1. Ni₂AsPO₈ (space group Imm2): r²SCAN (remark: doubtful: the cell and its end members may not have kept one structure) E_mix (ref. NiAsO₄ and NiPO₄, both I41md) 5.470 meV/atom